- ScHf2Fe9 (space group R-3m), uniaxial [0001] strain of -4.5%: vdW-DF2 magnetic moment per atom 0.9 μB per atom
- manganese tribromide (space group R-3), ferromagnetic configuration: r²SCAN+rVV10 magnetic moment per atom 1.0 μB per atom
- MnAu5Ag2 (space group I4/mmm): HSE06 magnetic moment per atom 0.6 μB per atom
- LaMnAl6 (space group P4/mmm), ferromagnetic configuration: LDA magnetic moment per atom 0.2 μB per atom
- VPd5Te (space group P4/mmm), uniaxial [001] strain of +1.5%: PBEsol magnetic moment per atom 0.0 μB per atom
- MnFe2Si (space group P4/mmm), magnetic ordering: UUD: r2SCAN magnetic moment per atom 0.3 μB per atom; vs experiment: MnFe2Si (L21, Fm-3m): saturation moment per atom = 0.44 μB (spontaneous magnetisation at 4.2 or 5 K)
- Co2Pt (space group Cmcm), uniaxial [100] strain of -3.6%: PBEsol magnetic moment per atom 1.3 μB per atom
- Co6PdPt3Ni4 (space group P1): PBEsol magnetic moment per atom 1.0 μB per atom
- CsVAs2O7 (space group C2), (010) plane strained biaxially by +1.5%: PBEsol magnetic moment per atom 0.2 μB per atom
- nickel (space group Fm-3m), (110) plane strained biaxially by +1.5%: PBEsol magnetic moment per atom 0.6 μB per atom; vs experiment: unstrained Ni (Fm-3m): saturation moment per atom = 0.6 μB (bulk value)
- FePd2PtNi4 (space group Pmmm), lattice parameters set to FeCo2PtNi4 values: HISS magnetic moment per atom 1.0 μB per atom
- Co3AgCu3 (space group Imm2): v2-sregTM magnetic moment per atom 0.7 μB per atom
- CoPt2 (space group I4/mmm), on the lattice of CoCu2: LDA (VWN) magnetic moment per atom 0.6 μB per atom
- VSe (space group P63/mmc), +2% biaxial strain in the (0001) plane: TASK (remark: not the ground state) magnetic moment per atom 1.5 μB per atom
- NiLi2Mn2O6 (space group R3): B1WC magnetic moment per atom 0.2 μB per atom
- HfTiVSe6 (space group Cm), +3% uniaxial strain along [010], other dimensions held: r²SCAN+D3(BJ) magnetic moment per atom 0.1 μB per atom